Cu16In7HfO32 in C2, monoclinic | r2SCAN+U | mean atomic volume: 10 Å^3/atom